DFT results

crystal & case & method & remark & lowest zone-center optical phonon frequency (negative if imaginary) [cm⁻¹] \\
\hline
MgCaCl₄ & 2D sheet & PBE+D3(BJ) & doubtful & 62.37 \\